First-principles data

Al$_2$PdCaGe (No. 42) was studied in GGA-PBEsol, where its Debye characteristic temperature from elastic data equals 392.7 K.

The (001) face of RhBa$_2$ (No. 136) (slab thickness = 11.4 Å) was studied in r2SCAN+SOC, where its DOS within ~0.2 eV of E$_F$ equals 0.952 states/eV per atom.